Calculated properties

* otherwise H-covered Ge(110), reaction SiH3CH3(g) → SiH2CH3* + H* (dissociative adsorption) at two bonded surface atoms (bare Ge and bare Ge), 1.36 nm² cell: transition-state theory on HSE06-D3(BJ)//r²SCAN+rVV10 with a ωB97M-V cluster correction (remark: r2SCAN+rVV10 missed its lab check on barriers) log10 of the number of barrier crossings per second per free site from the gas at 1 Torr, 300 °C -2.2, log10 of the number of barrier crossings per second per free site from the gas at 1 Torr, 400 °C -1.6, log10 of the number of barrier crossings per second per free site from the gas at 1 Torr, 500 °C -1.1, log10(k/s⁻¹) from the adsorbed state at 300 °C 4.4, log10(k/s⁻¹) from the adsorbed state at 400 °C 5.5, log10(k/s⁻¹) from the adsorbed state at 500 °C 6.4
* F-terminated Si(100)-(2×1) (one F per dimer atom), etch step (*Si)2(*SiF)SnF + HF(g) → (*Si)(*SiF)SnF2 + *SiH (HF breaking the Sn-Si back bond; Sn in place of the reacting Si atom), 1.18 nm² cell: transition-state theory on rev-vdW-DF2//r²SCAN+rVV10 (remark: r2SCAN+rVV10 missed its lab check on barriers) decadic logarithm of the barrier-crossing frequency per vacant site in s⁻¹ from the gas at 1 Torr and 25 °C -12.1, decadic logarithm of the barrier-crossing frequency per vacant site in s⁻¹ from the gas at 1 Torr and 250 °C -5.7, decadic logarithm of the barrier-crossing frequency per vacant site in s⁻¹ from the gas at 1 Torr and 600 °C -2.1, log10(k/s⁻¹) for barrier crossing from the adsorbed state at 25 °C -11.3, log10(k/s⁻¹) for barrier crossing from the adsorbed state at 250 °C -0.9, log10(k/s⁻¹) for barrier crossing from the adsorbed state at 600 °C 4.7
* clean GaN(11-20), reaction NH3(g) → NH2* + H* (dissociative adsorption; NH2 goes to the Ga atom and H to the N atom) at two bonded surface atoms (bare Ga and bare N), 1.14 nm² cell: transition-state theory on rev-vdW-DF2//r²SCAN+rVV10 (remark: r2SCAN+rVV10 missed its lab check on barriers) log10 of the number of barrier crossings per second per free site from the gas at 1 Torr, 700 °C 3.7, log10 of the number of barrier crossings per second per free site from the gas at 1 Torr, 900 °C 3.6, log10 of the number of barrier crossings per second per free site from the gas at 1 Torr, 1100 °C 3.5, log10(k/s⁻¹) from the adsorbed state at 700 °C 6.9, log10(k/s⁻¹) from the adsorbed state at 900 °C 8.0, log10(k/s⁻¹) from the adsorbed state at 1100 °C 8.8
* fluorinated monoclinic HfO2(-111), with 18.3 F per nm², ligand transfer F* + In(CH3)3 → CH3* + InF(CH3)2, which hands CH3 to a top Hf atom (originally bonded to 5 F and 3 O), 1.31 nm² cell: transition-state theory on HSE06-D3(BJ)//r²SCAN+rVV10 (remark: r2SCAN+rVV10 missed its lab check on barriers; a barrierless path may exist; a lower path may exist; the products lie above the transition state; the starting site has a lower form; the surface is metastable, as it has a lower form) common logarithm of the reaction frequency per free site in s⁻¹ at 150 °C, gas supplied at 1 Torr 0.5, common logarithm of the reaction frequency per free site in s⁻¹ at 250 °C, gas supplied at 1 Torr 0.3, common logarithm of the reaction frequency per free site in s⁻¹ at 350 °C, gas supplied at 1 Torr 0.2, log10(k/s⁻¹) from the adsorbed state at 150 °C 4.7, log10(k/s⁻¹) from the adsorbed state at 250 °C 5.9, log10(k/s⁻¹) from the adsorbed state at 350 °C 6.8
* hydroxylated (101) face of α-cristobalite (SiO₂) bearing 4.9 Q³ silanols per nm², etch step (*O)SiF3 + H2S(g) → *OH + SiF3(SH)(g) (H2S breaking the last Si-O back bond; once the site has reacted with 2 HF), 1.63 nm² cell: transition-state theory on rev-vdW-DF2//r²SCAN+rVV10 (remark: r2SCAN+rVV10 missed its lab check on barriers) decadic logarithm of the barrier-crossing frequency per vacant site in s⁻¹ from the gas at 1 Torr and 25 °C -20.4, decadic logarithm of the barrier-crossing frequency per vacant site in s⁻¹ from the gas at 1 Torr and 250 °C -11.1, decadic logarithm of the barrier-crossing frequency per vacant site in s⁻¹ from the gas at 1 Torr and 600 °C -5.9, log10(k/s⁻¹) for barrier crossing from the adsorbed state at 25 °C -17.5, log10(k/s⁻¹) for barrier crossing from the adsorbed state at 250 °C -5.2, log10(k/s⁻¹) for barrier crossing from the adsorbed state at 600 °C 1.3
* otherwise H-passivated 4H-SiC(0001) surface with bilayer-high steps, reaction SiCl3CH3(g) → SiCl2CH3* + Cl* (dissociative adsorption; SiCl2CH3 goes to the C atom and Cl to the Si atom) at an atom of a step's edge and the lower terrace's nearest (bare C and bare Si), 2.62 nm² cell: transition-state theory on RPBE//r²SCAN+rVV10 (remark: r2SCAN+rVV10 missed its lab check on barriers) log10 of the number of barrier crossings per second per free site from the gas at 1 Torr, 1100 °C -2.9, log10 of the number of barrier crossings per second per free site from the gas at 1 Torr, 1350 °C -2.3, log10 of the number of barrier crossings per second per free site from the gas at 1 Torr, 1600 °C -1.9
* Si₀.₅Ge₀.₅(100)-(2×1), with one H on each dimer atom, etch step (*Ge)2(*SiH)GeF + HF(g) → (*Ge)2GeF2 + *SiH2 (HF breaking the Ge-Si dimer bond), 1.22 nm² cell: transition-state theory on RPBE//r²SCAN+rVV10 (remark: r2SCAN+rVV10 missed its lab check on barriers; one random arrangement of the alloy) common logarithm of the reaction frequency per free site in s⁻¹ at 25 °C, gas supplied at 1 Torr -18.8, common logarithm of the reaction frequency per free site in s⁻¹ at 250 °C, gas supplied at 1 Torr -9.3, common logarithm of the reaction frequency per free site in s⁻¹ at 600 °C, gas supplied at 1 Torr -4.2, log10(k/s⁻¹) from the adsorbed state at 25 °C -11.3
* amorphous Si3N4 with 4.3 NH2 and 4.3 NH per nm², etch step (*N)3Si(NH2) + HF(g) → (*N)3SiF + NH3(g) (HF replacing NH2), at the Si that starts bonded to N at 1.73, N at 1.73, N at 1.79 and N at 1.79 Å, whose 1.73 Å bond breaks, 1.16 nm² cell: transition-state theory on RPBE//r²SCAN+rVV10 (remark: r2SCAN+rVV10 missed its lab check on barriers; its edge-sharing tetrahedra may be unusually reactive; one patch of a glass that a learned potential made; one site of one small amorphous model; the surface is metastable, as it has a lower form) decadic logarithm of the barrier-crossing frequency per vacant site in s⁻¹ from the gas at 1 Torr and 250 °C -3.0, decadic logarithm of the barrier-crossing frequency per vacant site in s⁻¹ from the gas at 1 Torr and 600 °C -0.9, log10(k/s⁻¹) for barrier crossing from the adsorbed state at 25 °C -7.2, log10(k/s⁻¹) for barrier crossing from the adsorbed state at 250 °C 1.2, log10(k/s⁻¹) for barrier crossing from the adsorbed state at 600 °C 5.6